Computed values

formula; space group; case; method; remark; result; measured
NbW; P4/nmm; 2 + 2 superlattice; DFT-PBE; -; density of states N(E) averaged over approximately EF ± 0.4 eV 0.651 states/eV per atom; -
monoclinic Pb₄C₂SiGe; Pm; 2:2 superlattice; optB88-vdW; -; density of states N(E) averaged over approximately EF ± 0.4 eV 0.244 states/eV per atom; -
Ta2Nb2CN2; I-4m2; 1 + 1 superlattice; DFT-PBEsol; -; density of states N(E) averaged over approximately EF ± 0.4 eV 0.436 states/eV per atom; -
monoclinic Mg₃In₃Si₂ (magnesium indium silicide); Pm; -; DFT (LDA); -; density of states N(E) averaged over approximately EF ± 0.4 eV 0.373 states/eV per atom; -
HfZrS2TeSe; P3m1; 4 + 4 superlattice; DFT-PBEsol; -; density of states N(E) averaged over approximately EF ± 0.4 eV 0.180 states/eV per atom; -
monoclinic ZrTiSiGe; Pm; 1:1 superlattice; DFT-PBE; -; density of states N(E) averaged over approximately EF ± 0.4 eV 0.388 states/eV per atom; -
rhombohedral ordered Mo₀.₂₅W₀.₇₅; R3̄m; -; revPBE; -; density of states N(E) averaged over approximately EF ± 0.4 eV 0.504 states/eV per atom; -
MAX-phase Ti₂GaC; -; -; SCAN; -; density of states N(E) averaged over approximately EF ± 0.4 eV 0.340 states/eV per atom; -
trigonal intermetallic Co₂Cu₂AlIn; P3m1; 2:2 superlattice; DFT-PBEsol; -; "density of states N(E) averaged over approximately EF ± 0.4 eV 0.911 states/eV per atom; spin polarization near EF -52.91 %; largest local spin magnetic moment μ_spin 1.494 μ_B"; -
monoclinic Cu₂OSe; C2; -; MS2; -; density of states N(E) averaged over approximately EF ± 0.4 eV 0.392 states/eV per atom; -
BaNiPdAs2; P21/m; 1 + 1 superlattice; DFT-PBEsol; -; density of states N(E) averaged over approximately EF ± 0.4 eV 0.658 states/eV per atom; -
hexagonal ordered Hf₀.₅Ti₀.₅N; P6̄m2; -; RPBE; -; density of states N(E) averaged over approximately EF ± 0.4 eV 0.265 states/eV per atom; -
monoclinic CoNiGeSi; Pm; 1:1 superlattice; DFT-PBEsol; -; density of states N(E) averaged over approximately EF ± 0.4 eV 0.427 states/eV per atom; -
hexagonal MoN (molybdenum nitride); P6₃/mmc; -; DFT-PBE; -; density of states N(E) averaged over approximately EF ± 0.4 eV 0.400 states/eV per atom; -
Cr3Si-type Zr₃Hg; -; -; DFT-r2SCAN; -; density of states N(E) averaged over approximately EF ± 0.4 eV 0.699 states/eV per atom; -
monoclinic SnTeSe; C2/m; -; PBE+D3(BJ); -; density of states N(E) averaged over approximately EF ± 0.4 eV 0.454 states/eV per atom; -
TaSnC2; P63mc; -; SCAN; -; density of states N(E) averaged over approximately EF ± 0.4 eV 0.290 states/eV per atom; -
tetragonal Hf₂CN; P4/mmm; 1:1 superlattice; DFT-r2SCAN; -; density of states N(E) averaged over approximately EF ± 0.4 eV 0.212 states/eV per atom; -
RuPtNi2Ge4; Pm; -; DFT-r2SCAN; -; density of states N(E) averaged over approximately EF ± 0.4 eV 0.315 states/eV per atom; -
α-Ti; P6₃/mmc; -; RPBE; -; density of states N(E) averaged over approximately EF ± 0.4 eV 1.287 states/eV per atom; -
tetragonal intermetallic VCr; P4/mmm; 3:3 superlattice; DFT-PBEsol; -; "density of states N(E) averaged over approximately EF ± 0.4 eV 0.853 states/eV per atom; orientationally averaged unscreened plasma frequency 6.463 eV; in-plane Drude plasma frequency 6.869 eV; ωp ∥ c 5.561 eV; ρ × λ (directional average) 6.223 10⁻¹⁶ Ω m²; in-plane ρ0 × λ (⊥ c) 5.524 10⁻¹⁶ Ω m²"; -
monoclinic intermetallic Co₂AuZn; C2/m; -; DFT-PBE; -; "density of states N(E) averaged over approximately EF ± 0.4 eV 0.948 states/eV per atom; spin polarization near EF -65.80 %; largest local spin magnetic moment μ_spin 1.637 μ_B"; -
α-ThSi2-type LaGe₂; I4₁/amd; -; DFT-PBE; -; density of states N(E) averaged over approximately EF ± 0.4 eV 0.451 states/eV per atom; -
tetragonal intermetallic HfTiPdZn; P4/mmm; 4:4 superlattice; DFT-PBEsol; -; density of states N(E) averaged over approximately EF ± 0.4 eV 0.948 states/eV per atom; -
MnPdNi2; I-4m2; -; DFT-PBEsol; "not the ground state; doubtful"; "density of states N(E) averaged over approximately EF ± 0.4 eV 1.248 states/eV per atom; spin polarization near EF -11.93 %"; -
NiPdGe2; Pmn21; 2 + 2 superlattice; DFT-r2SCAN; -; density of states N(E) averaged over approximately EF ± 0.4 eV 0.310 states/eV per atom; -
trigonal TaNbCN; P3m1; 2:2 superlattice; WC; -; density of states N(E) averaged over approximately EF ± 0.4 eV 0.498 states/eV per atom; -
cubic Ba₂TaSnO₆ (barium tantalum tin oxide); Fm3̄m; 1:1 superlattice; DFT-r2SCAN; -; density of states N(E) averaged over approximately EF ± 0.4 eV 0.169 states/eV per atom; -
orthorhombic Ti₂CoRuPt₂Cu₂; Pmmm; 1:1 superlattice; DFT-PBE; doubtful; density of states N(E) averaged over approximately EF ± 0.4 eV 0.489 states/eV per atom; -
tetragonal Mn₆AgZnCN; P4mm; 1:1 superlattice; DFT-PBEsol; -; "density of states N(E) averaged over approximately EF ± 0.4 eV 0.873 states/eV per atom; spin polarization near EF -9.99 %; largest local spin magnetic moment μ_spin 3.073 μ_B"; -
Ag; Fm-3m; -; WC; -; "density of states N(E) averaged over approximately EF ± 0.4 eV 0.257 states/eV per atom; orientationally averaged unscreened plasma frequency 9.280 eV; ρ × λ (directional average) 8.394 10⁻¹⁶ Ω m²"; plasma energy 9.2 eV (optical constants)
NbWS2Se2; Pm; 2 + 2 superlattice; PBE+D3(BJ); -; density of states N(E) averaged over approximately EF ± 0.4 eV 0.357 states/eV per atom; -